DFT results

| formula | symmetry | case | method | result |
|---|---|---|---|---|
| Zr4Se7S | R3m | - | PET-OMAD-S (machine-learned potential) | E_f -1.4 eV/atom |
| magnesium lead selenide (MgPb4Se5) | No. 12 | (010) surface, 8.4 Å film | HSE06 | surface energy σ 0.2 J/m² |